{"compound": "tetragonal Ga1 Lu1 Na2 S4", "space_group": "I-4, no. 82", "method": "HSE", "lowest optical phonon at the zone centre (negative if imaginary) [cm⁻¹]": 86.55}
{"compound": "tetragonal ordered CuAl₀.₅Ga₀.₅S₂", "space_group": "I-4, no. 82", "method": "DFT-LDA", "lowest optical phonon at the zone centre (negative if imaginary) [cm⁻¹]": 87.41}
{"compound": "InS", "space_group": "C2/m", "method": "MACE-MPA-0+D3(BJ) (machine-learned potential)", "lowest optical phonon at the zone centre (negative if imaginary) [cm⁻¹]": 46.72}
{"compound": "rhombohedral ordered Ge₀.₆₂₅Sn₀.₃₇₅", "space_group": "R3m, no. 160", "method": "GGA-PBEsol", "lowest optical phonon at the zone centre (negative if imaginary) [cm⁻¹]": 36.52}
{"compound": "SrAgZnGe2", "space_group": "I-4m2", "method": "PET-OMat-S (machine-learned potential)", "lowest optical phonon at the zone centre (negative if imaginary) [cm⁻¹]": 43.18}
{"compound": "orthorhombic Ni5 Pb1", "space_group": "Cmmm, no. 65", "method": "HSE", "remark": "doubtful: it relaxed to a cell whose proportions differ from the given one's by over 8%", "lowest optical phonon at the zone centre (negative if imaginary) [cm⁻¹]": -32.90}
{"compound": "La2RhGa", "space_group": "Amm2", "method": "SevenNet-l3i5 (machine-learned potential)", "remark": "doubtful: it relaxed to a cell whose proportions differ from the given one's by over 8%", "lowest optical phonon at the zone centre (negative if imaginary) [cm⁻¹]": 56.61}
{"compound": "tetragonal Al1 Mg1 Ni2", "space_group": "P4/mmm, no. 123", "method": "HSE", "lowest optical phonon at the zone centre (negative if imaginary) [cm⁻¹]": 161.9}
{"compound": "orthorhombic Al1 Ir1 S1", "space_group": "Pmn2₁, no. 31", "method": "GGA-PBEsol", "lowest optical phonon at the zone centre (negative if imaginary) [cm⁻¹]": 93.22}
{"compound": "hexagonal FeGe", "space_group": "P6/mmm, no. 191", "system": "+1.5% biaxial strain parallel to (10-10)", "method": "GGA-PBEsol", "lowest optical phonon at the zone centre (negative if imaginary) [cm⁻¹]": 125.5}
{"compound": "tetragonal I1 N1 Sn1", "space_group": "P4/nmm, no. 129", "system": "in the CeNI lattice", "method": "vdW-DF2", "lowest optical phonon at the zone centre (negative if imaginary) [cm⁻¹]": -48.31}
{"compound": "cubic Ca1 K1 Na1 Sn1", "space_group": "F-43m, no. 216", "method": "GGA-PBEsol", "lowest optical phonon at the zone centre (negative if imaginary) [cm⁻¹]": 95.03}
{"compound": "InGa6As5Sb2", "space_group": "Imm2", "system": "+2% biaxial strain in the (001) plane, other dimensions held", "method": "PET-OMAD-S (machine-learned potential)", "lowest optical phonon at the zone centre (negative if imaginary) [cm⁻¹]": 36.41}
{"compound": "trigonal Cu1 I1 O6 Sr1", "space_group": "P312, no. 149", "system": "+0.75% [1-100] uniaxial strain", "method": "HSE", "lowest optical phonon at the zone centre (negative if imaginary) [cm⁻¹]": 120.4}
{"compound": "tetragonal Ge1 N2 Na2", "space_group": "I4/mmm, no. 139", "method": "CHGNet 0.3.0 (machine-learned potential)", "lowest optical phonon at the zone centre (negative if imaginary) [cm⁻¹]": -179.1}
{"compound": "triclinic Nb2 O8 Pd3", "space_group": "P-1, no. 2", "system": "in the Cu₃Nb₂O₈ lattice", "method": "SevenNet-l3i5 (machine-learned potential)", "lowest optical phonon at the zone centre (negative if imaginary) [cm⁻¹]": 89.78}